First-principles data

cubic perovskite O3SrZr, at 2.5 GPa
functional: GW (G0W0 from PBE)
computed smallest direct gap: 5.250 eV

Hf2O9Pb3Sn [P4/mmm], in the Pb3SnTi2O9 lattice
functional: HSE
computed smallest direct gap: 3.572 eV

CsCl-type BrCs [Pm-3m], under biaxial strain of +1.2% in the (110) plane
functional: GW (G0W0 from PBE)
computed smallest direct gap: 6.841 eV
experimental value: unstrained BrCs (Pm-3m): band gap = 7.3 eV

AlBiO6Sc2 [R3], uniaxially strained by +2% along [0001]
functional: PBE0
computed smallest direct gap: 4.495 eV

B1 OZn
functional: LDA (VWN)
computed smallest direct gap: 2.163 eV
experimental value: OZn (hexagonal, P63mc): band gap = 3.3 eV

Sn2SiGeO8 [P1], -0.8% biaxial strain in the (010) plane
functional: PBE0
computed smallest direct gap: 5.043 eV

Al2MgO6Zr [P4/mmm]
functional: SCAN
computed smallest direct gap: 3.094 eV

Hg2Te3Zn [C2], (100)-plane biaxial strain: +2%, cell clamped out of plane
functional: r²SCAN
computed smallest direct gap: 1.215 eV

PbSSeZn [P3m1], in the PbCdSSe lattice
functional: HSEsol
computed smallest direct gap: 2.354 eV

AsFLiN [R3m]
functional: PBE0@PBE
computed smallest direct gap: 4.239 eV

ordered YSc0.5In0.5N2 [R3m]
functional: vdW-DF-C09
computed smallest direct gap: 1.438 eV

Na3TaNb2O9 [P-3m1], +3% biaxial strain in the (0001) plane
functional: GGA-PBE
computed smallest direct gap: 1.873 eV

MgO [F-43m], in the ZnO lattice
functional: HSE
computed smallest direct gap: 5.519 eV
experimental value: unstrained MgO (magnesia, Fm-3m): band gap = 7.8 eV

BiSbSeTe2 [P21/m], under biaxial strain of +2.4% in the (010) plane
functional: PBEsol+D3(BJ)
remark: doubtful: the gap is so narrow that the bands may be crossed or inverted
computed smallest direct gap: 0.250 eV

CdPbS2 [Cm], at 1.5 GPa
functional: LAK
computed smallest direct gap: 1.781 eV

low-temperature monoclinic CsH2O4P
functional: HSE06@PBE
computed smallest direct gap: 6.949 eV